First-principles data

MoPt₄ (I4/mmm) / PBEsol+D3(BJ)-ATM / formation energy: -0.22 eV per atom
ordered In₀.₄Ga₀.₂Al₀.₄Sb (I-4m2) / mBEEF / hole mass (harmonic mean over directions): 0.097 m_e
IrSb₂ (Fm-3m) / GGA-PBEsol / volume: 22.0 Å³ per atom
GaVSe4 (Pnc2) / r²SCAN (remark: doubtful: the average over energy may be far from the value at the Fermi level itself, and can even change the other way) / density of states within about 0.4 eV of the Fermi level: 0.535 states/eV per atom
Sc₆Te₂S (C2/m) / LDA / density of states within about 0.2 eV of the Fermi level: 0.799 states/eV per atom
Hf5CrN6 (C2/m) / GGA-PBEsol (remark: not the ground state) / density of states within about 0.4 eV of the Fermi level: 0.401 states/eV per atom / spin polarisation near the Fermi level: 12.70 % / shear modulus (Hill average): 156.0 GPa / Young's modulus (Hill average): 393.5 GPa / largest spin moment on one atom: 2.029 μB / Poisson's ratio (Hill average): 0.262
BaLaTi₂N₅ (P4/mmm) / WC / density of states within about 0.2 eV of the Fermi level: 0.609 states/eV per atom
ordered SnSe₀.₅Te₀.₅ (Cm) / r²SCAN+rVV10 / volume: 30.0 Å³ per atom